Calculated properties

Rh5Sn (space group R32) was studied in r²SCAN, where its (ρλ)_c equals 10.03 10⁻¹⁶ Ω m².
Within r²SCAN, Ag2CuIn (space group P4/mmm) is found to have a (ρλ)_c of 9.704 10⁻¹⁶ Ω m².
Cu3IrMg2 (space group R-3m) was studied in r²SCAN, where its (ρλ)_c equals 13.91 10⁻¹⁶ Ω m².
La2Ni2I (space group P-6m2) was studied in r²SCAN, where its (ρλ)_c equals 56.50 10⁻¹⁶ Ω m².
Mg5Pd (space group P-62m) was studied in GGA-PBEsol, where its (ρλ)_c equals 10.66 10⁻¹⁶ Ω m².
Within r²SCAN, AgIr2Sn2 (space group P-3m1) is found to have a (ρλ)_c of 21.12 10⁻¹⁶ Ω m².
LuGa2Ge2 (space group I4/mmm) was studied in GGA-PBEsol, where its (ρλ)_c equals 20.66 10⁻¹⁶ Ω m².
AuTaTi (space group P4/nmm) was studied in r²SCAN, where its (ρλ)_c equals 18.43 10⁻¹⁶ Ω m².
Within OFR2, TiVB4 (space group P6/mmm) (1 + 1 superlattice) is found to have a (ρλ)_c of 10.40 10⁻¹⁶ Ω m².
Within r²SCAN, Ga2Pt3Zn (space group P4/mmm) is found to have a (ρλ)_c of 20.63 10⁻¹⁶ Ω m².
Within GGA-PBEsol, HfZn2 (space group P-3m1) is found to have a (ρλ)_c of 26.88 10⁻¹⁶ Ω m².
AuInSn2 (space group I4/mmm) was studied in r²SCAN, where its (ρλ)_c equals 9.139 10⁻¹⁶ Ω m².
BaCu2Ge2Sc (space group P-3m1) (on the lattice of BaYCu2Ge2) was studied in r²SCAN, where its (ρλ)_c equals 32.36 10⁻¹⁶ Ω m².
CSTi2 (space group R3m) was studied in GGA-PBEsol, where its (ρλ)_c equals 123.7 10⁻¹⁶ Ω m².
Within r²SCAN, Mg2Pd3Y (space group P4/mmm) is found to have a (ρλ)_c of 8.898 10⁻¹⁶ Ω m².
Ba2CuAl2 (space group R-3m) was studied in r²SCAN, where its (ρλ)_c equals 31.53 10⁻¹⁶ Ω m².